Calculated properties

RPBE//rev-vdW-DF2 run on step MoOCl3* + Al* → MoOCl2* + AlCl* on Mo(110) with a preadsorbed Al coverage of 14.3 nm⁻², slab cell with a surface area of 1.12 nm² (remark: the clean surface's value is doubtful) finished: change in transition-state energy from the clean surface, with both energies relative to the gas = 1.95 eV
RPBE//rev-vdW-DF2 run on HCOOH* → HCOO* + H* on acac-precovered Ru(10-15) (1.8 acac/nm²), 1.69 nm² cell, acac: acetylacetonate (remark: the barrier may be far too high, as the path may not begin at the reactant's lowest pose; the clean surface's value is doubtful; the clean surface's cell may differ in width) finished: change in transition-state energy from the clean surface, with both energies relative to the gas = 0.08 eV